Computed values

PbAg2O2 (space group C2/c), -4.5% (001) biaxial strain; GGA-PBE; energy relative to the unstrained cell 10.98 meV/atom; mean in-plane stress, positive in tension -2.025 GPa
ZrSnS2Se2, sheet, -1% biaxial strain in its plane; r²SCAN; energy relative to the unstrained cell 2.200 meV/atom; mean in-plane stress, positive in tension -0.869 N/m
Mg4SnSiO8 (space group F-43m), -2.4% biaxial strain in the (001) plane; SevenNet-0 (machine-learned potential); energy relative to the unstrained cell 8.983 meV/atom; mean in-plane stress, positive in tension -5.820 GPa
β-Ge3N4 (space group P63/m), +1.5% uniaxial strain parallel to [1-100]; PET-OMAD-S (machine-learned potential); energy relative to the unstrained cell 1.771 meV/atom; uniaxial stress, positive in tension 3.131 GPa
ZnHfO3 (space group R3c), +2% biaxial strain in the (11-20) plane; SevenNet-l3i5 (machine-learned potential); energy relative to the unstrained cell 7.103 meV/atom; mean in-plane stress, positive in tension 4.590 GPa
Ge3Cl8 (space group P21/c), uniaxially strained by +1.6% along [010], zero transverse strain; rev-vdW-DF2; energy relative to the unstrained cell 0.677 meV/atom; uniaxial stress, positive in tension 0.549 GPa
Ta2WPtSi4 (space group Pm), +1.5% uniaxial strain along [010], other dimensions held; PET-OMAD-S (machine-learned potential); energy relative to the unstrained cell 2.923 meV/atom; uniaxial stress, positive in tension 4.004 GPa
GeSi2 (space group Imm2), +1.6% (001) biaxial strain, out-of-plane dimension fixed; GGA-PBEsol (remark: doubtful); energy relative to the unstrained cell 6.279 meV/atom
In6Se5S, sheet, biaxial in-plane strain ε = -1%; r²SCAN; energy relative to the unstrained cell 1.741 meV/atom; mean in-plane stress, positive in tension -0.793 N/m
Cs4SnS4 (space group P-43m), +1.5% uniaxial strain along [110]; GGA-PBE; energy relative to the unstrained cell 0.268 meV/atom; uniaxial stress, positive in tension 0.166 GPa
InP, -0.75% uniaxial strain parallel to [110]; GGA-PBEsol; energy relative to the unstrained cell 0.404 meV/atom; uniaxial stress, positive in tension -0.667 GPa
WMo3S7Se (space group P3m1), -1.5% uniaxial strain along [1-100]; PBE+D3(BJ); energy relative to the unstrained cell 2.897 meV/atom; uniaxial stress, positive in tension -3.408 GPa